Computed values

* slab model of the orthorhombic Pca21 ZrO$_2$ (001) surface (free-standing, 6 cation layers), polar axis c, 1×2 cell, with 2 × (OH⁻ added on the positive face and H⁺ added on the negative face), doped with 1 Sr for Zr and 1 O vacancy per 53 Å² cell, dopants in the outermost cation layer at the polarization's negative face: one-shot HSE06 on r²SCAN+rVV10 orbitals and geometries (remark: the same calculation in r2SCAN+rVV10 missed its lab check) segregation energy from the film's middle (negative if favorable) -1.444 eV per Sr